Simulation summary

diamond cubic Si (Fd-3m), Te on Si's site next to a vacancy of Si, charge +1, spin 1/2, about Cs symmetry, nucleus: Si with 4 Si at 2.35 to 2.36 Å, 3.83 Å from the atom with the most spin, mean of 2 alike; PBEsol on HSE06 geometries (remark: the isotropic part lacks core polarization); Si-29 contact hyperfine constant: -23.6 MHz; A_dip(²⁹Si) (A∥ = A_iso + 2A_dip): -4.44 MHz